DFT results

When C10H18BrNO4S in P2_1, monoclinic is calculated with r2SCAN+rVV10, the electron effective mass is 15.00 m_e. We ran r2SCAN+U on Cu3CoF8 in P1 and found that its magnetic moment is 0.00 μ_B/atom. We ran r²SCAN on Ta2Ru in P-3m1, trigonal and found that its Fermi-level DOS including spin-orbit effects is 0.35 per eV per atom and its atomisation energy per atom including spin-orbit effects is 7.39 eV/atom. We ran r²SCAN on TiGeO4 in I-4m2, tetragonal and found that its rigidity modulus is 76.4 GPa, its Young's modulus E is 204 GPa, its Poisson coefficient is 0.33, its volumetric mass density is 4.65 g cm⁻³, its bulk modulus (K) is 203 GPa and its Ranganathan–Ostoja-Starzewski anisotropy index is 0.33. When BaCo2P2 in I4/mmm, tetragonal is calculated with r²SCAN, the volume is 17.9 Å3/atom. When CaCu2GaF8 in C2/m, monoclinic is calculated with r²SCAN, the rigidity modulus is 21.6 GPa, the Young's modulus E is 58.9 GPa, the Poisson coefficient is 0.37, the volumetric mass density is 4.22 g cm⁻³, the bulk modulus (K) is 69.1 GPa and the Ranganathan–Ostoja-Starzewski anisotropy index is 3.0. When Ba3Zn3In8 in Immm is calculated with r²SCAN, the spectral extent of optical hyperbolicity is 0.00 eV and the mean imaginary dielectric constant ε₂ due to interband transitions at wavelengths of 800 to 2500 nm is 50. When MnScSe3 in C2/m, monoclinic is calculated with r²SCAN, the m_e* (8° from c*) is 0.59 m_e, the m_e* along b is 0.89 m_e and the effective electron mass at 8° to the a direction is 4.8 m_e. We ran r2SCAN+rVV10 on GdYBr6 in C2, monoclinic and found that its enthalpy of formation is -2.11 eV/atom. We ran r²SCAN on Mn2FeNiN in P4/mmm, tetragonal and found that its optical reflectivity R at 450 nm is 44 %, its optical reflectivity R at 550 nm is 46 %, its optical reflectivity R at 633 nm is 47 % and its optical reflectivity R at 650 nm is 47 %. We ran r²SCAN on ordered Mg0.5Zn0.5 in Pnma, orthorhombic and found that its lightness in the CIE L*a*b* color space is 92, its CIE a* is -1, its colour coordinate b* is -1 and its C* is 2. We ran r²SCAN on NaLaMgWO6 in C2/m, monoclinic and found that its zz component of the Na electric-field-gradient tensor in its principal axis system is -0.88 ×10²¹ V/m², its EFG asymmetry parameter η at the Na site is 0.10, its unsigned quadrupole coupling constant (QCC) of Na is 2.22 MHz, its highest zero-field quadrupole resonance frequency of the Na nuclei is 1.11 MHz, its zz component of the La electric-field-gradient tensor in its principal axis system is -13.6 ×10²¹ V/m² and its EFG asymmetry parameter η at the La site is 0.40.